MoReS2Se2 in P-6m2, hexagonal was studied in r²SCAN+D3(BJ), where its energy of formation equals -0.58 eV/atom.